DFT results

Crystal	Space group	Case	Theory	Result
N3Ta2W	P-6, #174	fixed Ta2NbN3 cell	PBEsol	ρ0λ along c 16.30 10⁻¹⁶ Ω m²
GeSbZr	P4/nmm, #129	fixed TiGeSb cell	r²SCAN	ρ0λ along c 62.22 10⁻¹⁶ Ω m²
hcp Zn	P63/mmc	-	r²SCAN	ρ0λ along c 7.765 10⁻¹⁶ Ω m²
CN2NbZr2	P-3m1, #164	fixed Zr2VCN2 cell	r²SCAN	ρ0λ along c 11.66 10⁻¹⁶ Ω m²
CdNaSi	P4/nmm, #129	-	r²SCAN	ρ0λ along c 46.87 10⁻¹⁶ Ω m²
CNZr3	R3m, #160	-	PBEsol	ρ0λ along c 20.70 10⁻¹⁶ Ω m²
CaCu5	P6/mmm	-	PBEsol	ρ0λ along c 6.728 10⁻¹⁶ Ω m²
Al3Cu2	P-3m1, #164	-	PBEsol	ρ0λ along c 14.23 10⁻¹⁶ Ω m²
NiRu	P4/mmm, #123	-	r²SCAN	ρ0λ along c 4.476 10⁻¹⁶ Ω m²
B2Co2La	I4/mmm, #139	+3% strain along [001], no Poisson relaxation	r²SCAN	ρ0λ along c 12.77 10⁻¹⁶ Ω m²; strain energy 6.969 meV/atom; σ (uniaxial, tension positive) 5.568 GPa
Ag2NbTa	P4/mmm, #123	-	r²SCAN	ρ0λ along c 13.04 10⁻¹⁶ Ω m²
AlCu	P4/mmm, #123	-	r²SCAN	ρ0λ along c 7.355 10⁻¹⁶ Ω m²
Pt2In3	P-3m1	-	r²SCAN	ρ0λ along c 28.09 10⁻¹⁶ Ω m²
ruthenium(IV) oxide	P42/mnm, #136	fixed RhO2 cell	r²SCAN	ρ0λ along c 13.86 10⁻¹⁶ Ω m²
In2NSb	R3m, #160	-	r²SCAN	ρ0λ along c 49.51 10⁻¹⁶ Ω m²
NiZr2	I4/mcm, #140	at 3 gigapascals	PBEsol	ρ0λ along c 12.58 10⁻¹⁶ Ω m²